DFT results

Compound & Space group & Method & ρ_calc [g/cm^3] & Average nearest-neighbor distance [angstrom] & a [angstrom] & b-axis lattice constant [angstrom] & Lattice parameter c [angstrom] & Cell angle beta (conventional cell) [°] \\
\hline
NaSr2LaSe4 & P2/m & HSE06 & 4.590 & 3.037 & 7.519 & 4.401 & 7.540 & 108.8 \\
SrGaTaS5 & C2/c & r2SCAN & 4.418 & 2.383 & 8.257 & 10.93 & 9.056 & 113.4 \\